Simulation summary

## OH-terminated amorphous SiO2 (4.1 OH nm⁻²), reaction [C11H19O2]* + MoCl5 → Cl* + [C11H19O2]MoCl4 at a full inhibitor layer of 2,2,6,6-tetramethyl-3,5-heptanedione (enol) (bound by Hthd + OH* → C11H19O2* + H2O; 1.4 per nm²), 1.45 nm² surface unit cell, gas-phase pressure of 10 Pa
transition-state theory on rev-vdW-DF2//r2SCAN+rVV10 results
remark: not checked against measurements; from a constrained structure, not a true saddle; one patch of a glass that a learned potential made; the reference layer relaxed to a lower form; the slab has a lower form; with estimated vibrations
log10 of the rate constant from the adsorbed state in s⁻¹ at 400 °C: -17.2